compound & method & remark & activation barrier relative to the adsorbed reactant [eV] \\
\hline
surface reaction CHNH2_ads → CNH2_ads + H_ads on CoAl(110), Al/Co termination & optB88-vdW//rev-vdW-DF2 & the same calculation in rev-vdW-DF2 missed its lab check; the saddle is mainly another motion than the bond's breaking & 0.19 \\